Calculated properties

Compound & Space group & Case & Method & Remark & Result \\
\hline
Mg2AgAlTe4 & I-42m & - & vdW-DF3-opt2 & - & volume per atom 32.2 Å^3/atom \\
Na2TaBiS6 & R-3 & - & sX-LDA & - & calculated bandgap 0.00 eV \\
CsNaLaRuO6 & F-43m & - & r2SCAN meta-GGA & - & volume per atom 15.6 Å^3/atom \\
RhSbS & Pmn2_1 & +0.75% uniaxial strain along [100] & DFT (PBEsol) & - & density of states N(E) averaged over approximately E_F ± 0.2 eV 0.044 states/eV per atom; strain energy E_s 0.404 meV atom⁻¹; axial stress under uniaxial loading (tensile positive) 1.003 GPa \\
W2B3 & Imm2 & +1% biaxial strain in the (100) plane & r2SCAN meta-GGA & - & lattice parameter along the a axis 3.021 Å; unit-cell parameter b 3.115 Å; length of lattice vector c 10.48 Å; volumetric mass density 13.47 g/cm3; ⟨d_NN⟩ 1.994 Å; distance from tungsten to the closest atom in its first coordination shell 2.262 Å \\
Pb4SSe2Te & Imma & Imma order with 46% unlike pairs & LAK & doubtful: it includes the strain energy of another functional's geometry & energy relative to the P2/m ordering -0.047 meV atom⁻¹ \\
ZrTiAg8 & C2/m & - & DFT-LDA & doubtful: it includes the strain energy of another functional's geometry & formation energy from the elements -0.03 eV atom⁻¹ \\
C4H14I2CoN2O6 & P2_1/c & - & DFT (PBEsol) & - & wavenumber of the lowest-lying optical phonon at the Brillouin zone centre (negative if imaginary) 31.91 1/cm \\